Calculated properties

HSE06 on r2SCAN geometries predicts that a missing indium atom in the indium-terminated core of the 30° Shockley partial in indium(III) phosphide [F4̄3m] (Burgers vector 1/6⟨112⟩, line along ⟨110⟩, glide plane (111), core structure: glide set, with its core atoms paired along the line, one defect per 16.7 Å of line) (remark: the same calculation in r2SCAN missed its lab check in Si; the core shifts or is rebuilt, so it depends on the defects' spacing; includes the potential of a charged line, which depends on the cell; a neighbour fills the vacancy at the core or in the bulk) has a defect–dislocation binding energy for q = +1, positive for attraction of 1.92 eV.
dielectric-dependent r2SCAN hybrid on r2SCAN geometries predicts that fluorine interstitial at the As-core 90-degree Shockley partial in gallium(III) arsenide [F4̄3m] (Burgers vector 1/6⟨112⟩, line along ⟨110⟩, glide plane (111), core structure: glide set, with the double-period reconstruction, one defect per 16.0 Å of line) (remark: the same calculation in r2SCAN missed its lab check in Si; includes the potential of a charged line, which depends on the cell) has a defect–dislocation binding energy for q = -1, positive for attraction of 1.00 eV.
dielectric-dependent r2SCAN hybrid on r2SCAN geometries predicts that substitutional In on the Si site at the C core of the basal 90° Shockley partial dislocation in silicon carbide [P6₃mc] (4H polytype, Burgers vector 1/3⟨1-100⟩, line along ⟨11-20⟩, glide plane (0001), core structure: glide set, with the single-period reconstruction, one defect per 12.3 Å of line) (remark: the same calculation in r2SCAN missed its lab check in Si) has a defect–dislocation binding energy for q = -1, positive for attraction of 1.15 eV.
r2SCAN meta-GGA gives interstitial Au at the 90° Shockley partial in Si [Fd-3m] (Burgers vector 1/6⟨112⟩, line along ⟨110⟩, glide plane (111), core structure: glide set, with the double-period reconstruction, one defect per 15.4 Å of line) (remark: this method missed its lab check) a defect–dislocation binding energy for q = +1, positive for attraction of 1.45 eV, a defect–dislocation binding energy for q = 0, positive for attraction of 1.53 eV and a defect–dislocation binding energy for q = -1, positive for attraction of 1.69 eV.